Crystal, Symmetry, Case, Theory, Remark, Density of states N(E) averaged over approximately E_F ± 0.4 eV [states/eV per atom]
monoclinic ordered Sn0.5Ge0.4Si0.1, Cm, "neutral point defect V_Sn (site 1 of 5), 30-site supercell", GGA-PBEsol, -, 0.260
cubic HfNiPtZn, F-43m, -, r²SCAN+rVV10, -, 0.550
tetragonal CuPd2Sn, P4/mmm, "neutral point defect Cu_Sn, 32-site supercell", GGA-PBEsol, "doubtful: the average over energy may be far from the value at the Fermi level itself, and can even change the other way", 0.336
tetragonal LaN2, I4/mmm, "neutral point defect V_La, 24-site supercell", r²SCAN, -, 0.585
cubic AsPdS, P2_13, "point defect Te_S, on 1 of 8 sublattice sites", optB86b-vdW, -, 0.424
hexagonal Ni2PTe2, P6_3/mmc, "point defect Pt_Ni, on 1 of 12 sublattice sites", DFT-LDA, -, 0.566
tetragonal Ag12Ga3Sn, P4/mmm, "neutral point defect V_Ag (site 2 of 5), 32-site supercell", BEEF-vdW, doubtful, 0.367
tetragonal AsCu3S4, I-42m, -, HSE, -, 0.013